- Be3ZnTe3S (space group Imm2), Cm order with 42% unlike pairs: HSE06 density 4.851 g/cm³, mean distance to the nearest neighbour 2.314 Å, lattice constant a 7.871 Å, lattice constant b 7.887 Å, lattice constant c 11.19 Å
- Cd₂Zn₂S₃Te (space group R3m): HSE06 theoretical smallest direct gap 0.529 eV
- Sr₃Al₃Si₂SbO₁₄ (space group P321): r2SCAN bulk modulus 115 GPa
- As₄GeS₈ (space group F-43m), external pressure of 3 GPa: PBE0 theoretical smallest direct gap 2.853 eV, median energy of the optical transitions 5.216 eV
- Nb₃Au (space group Pm-3n): HSE06 density of states within about 0.2 eV of the Fermi level 1.089 states/eV per atom
- Sr₄BiBr₅ (space group C2/m): GLLB-SC theoretical band gap 2.97 eV
- NaSbTe₂ (space group R3m): r2SCAN mean electron effective mass 0.16 m_e
- MgIn2GeN4 (space group Pmm2): PET-OMAD-S (machine-learned potential) (remark: without LO-TO splitting) highest zone-center phonon frequency 699 cm-1
- SrYAgSe₃ (space group Cmcm): PBEsol theoretical smallest direct gap 1.502 eV
- rhombohedral KNbO₃ (space group R3m), biaxial ε∥ = +1%, (10-10) plane: PBEsol lowest optical phonon at the zone centre (negative if imaginary) 106.0 cm⁻¹, mean electronic relative permittivity 5.433, long-wavelength refractive index (mean over directions) 2.331; vs expt.: unstrained KNbO3 (Amm2): electronic permittivity = 4.69, refractive index = 2.3
- MoN (space group P6₃/mmc): r2SCAN density of states within about 0.2 eV of the Fermi level 0.361 states/eV per atom
- ZrNbPt2Pd4 (space group P4/mmm): PBEsol reflectance at 589 nm 60.02 %, refractive index at 589 nm 4.902, extinction coefficient at 589 nm 3.769, refractive index at 193 nm 1.038, extinction coefficient at 193 nm 1.971
- InB₃N₂P₂ (space group Pmm2), biaxial ε∥ = -3%, (010) plane: LDA theoretical band gap 0.00 eV
- D022 NbAl3 (space group I4/mmm): r2SCAN lattice constant a 3.834 Å, lattice constant c 8.578 Å, density 4.579 g/cm³, mean distance to the nearest neighbour 2.711 Å, shortest distance from Al to its first shell of neighbours 2.711 Å, longest distance from Al to its first shell of neighbours 2.876 Å; vs expt.: a = 3.844, c = 8.605 Å (D022); NbAl3 (DO22, I4/mmm): density = 4.5 g/cm³ (approximate)
- Mo3Cr2 (space group P4/mmm), +1.2% uniaxial strain along [001]: PBEsol volume 13.8 Å³/atom
- La₅Nb₂O₁₂ (space group C2/m), +2.25% strain along [100], no Poisson relaxation: PBEsol density of states within about 0.4 eV of the Fermi level 0.106 states/eV per atom, energy relative to the unstrained cell 5.436 meV/atom, uniaxial stress, positive in tension 5.118 GPa
- Y₂SiCrO₈ (space group I-4), external pressure of 6 GPa: PBEsol median energy of the optical transitions 4.914 eV
- Cs₄Ag₂AsSb (space group Amm2): PBEsol hole mass (harmonic mean over directions) 1.069 m_e
- Ba₂In₂P₂O (space group I4/mmm): MACE-MPA-0 (machine-learned potential) (remark: without LO-TO splitting) highest zone-center phonon frequency 246 cm-1
- BaIn₃ (space group Pm-3m): LDA theoretical band gap 0.00 eV
- Hf2WS2Se4 (space group P3m1), +1.2% uniaxial strain along [1-100]: r2SCAN+rVV10 volume 23.4 Å³/atom
- cubic Laves phase NpIr₂: LDA density of states within about 0.2 eV of the Fermi level 2.373 states/eV per atom, spin polarisation near the Fermi level 59.34 %, largest spin moment on one atom 3.119 μB; vs expt.: ordered moment = 0.6 μB (cubic Laves phase (MgCu2 type), for Np, neutron diffraction or Mössbauer)
- NaRbLa₂O₄ (space group P-6m2): LDA (VWN) mean electron effective mass 0.49 m_e
- Sn₇S₂Se₂Te₃ (space group C2/m), uniaxial strain ε = -3% along [100]: PBEsol lattice constant a 18.19 Å, lattice constant b 4.289 Å, lattice constant c 10.47 Å, density 6.314 g/cm³, mean distance to the nearest neighbour 2.928 Å, shortest distance from Sn to its first shell of neighbours 2.871 Å
- AgZn₅ (space group Cmmm), uniaxial strain ε = -2.25% along [010]: PBEsol density of states within about 0.2 eV of the Fermi level 0.305 states/eV per atom, energy relative to the unstrained cell 1.981 meV/atom, uniaxial stress, positive in tension -1.415 GPa
- Y₂CoNi₄Ge₃ (space group P-4m2): PBEsol volume 15.1 Å³/atom
- LaPb2TaO6 (space group I4/m): MACE-MPA-0 (machine-learned potential) lowest optical phonon at the zone centre (negative if imaginary) -118.8 cm⁻¹
- Au₆BBi₂ (space group Fm-3m), lattice fixed to that of Pd₆BBi₂: PET-OMat-S (machine-learned potential) bulk modulus 214 GPa
- Nb₄Zn (space group Fmmm): MACE-MPA-0 (machine-learned potential) (remark: without LO-TO splitting) highest zone-center phonon frequency 194 cm-1
- LuI₃O₉ (space group P2₁/c): HSE06 volume 15.8 Å³/atom
- CO₂-III, external pressure of 4 GPa: rev-vdW-DF2 mean electron effective mass 1.33 m_e
- Co4N (space group Pm-3m), +1.5% biaxial strain in the (001) plane: r2SCAN volume 10.4 Å³/atom